Computed values

According to DFT (r2SCAN), In3Ga5NAs7 in P1 has a Ga₈NAs₇–In₈NAs₇ mixing energy (R3 endmembers as reference) of 42.70 meV per atom.